Calculations on a random distribution of Ag on the Al sublattice of NiAl (Pm-3m, cubic) (defect-to-lattice-site ratio 2.8:100, corresponding to 6% of the aluminum positions) with r²SCAN on PBEsol geometries yield a density of states at the Fermi level of 0.42 states/(eV atom).